r2SCAN meta-GGA predicts that tungsten on a gold site at a coherent twin boundary (CTB) on (111) in Au [Fm3̄m, cubic] has a μ(W) at the nearest site to the fault plane of 1.33 μ_B and a local magnetic moment on W in the bulk-like region away from the fault of 1.22 μ_B.